compound & space group & system & theory & γ$_{surf}$ [J/m^2] \\
\hline
Pt-Pd-Zn compound PtPdZn$_2$ & Cmcm, #63 & (001) facet, 8.1 Å slab & PET-OMAD-S (machine-learned potential) & 1.55 \\
In2AsSb & P3m1 & (11-20) surface, 6.8 Å film & PET-OMat-S (machine-learned potential) & 0.34 \\
Ta$_2$CSe (11$\bar{2}$0) & P$\bar{6}$m2, #187 & 6.4 Å slab & PBE & 1.55 \\
scandium copper sulfide ScCuS$_2$ & P3m1, #156 & (11$\bar{2}$0) facet, 9.4 Å slab & PBE & 0.60 \\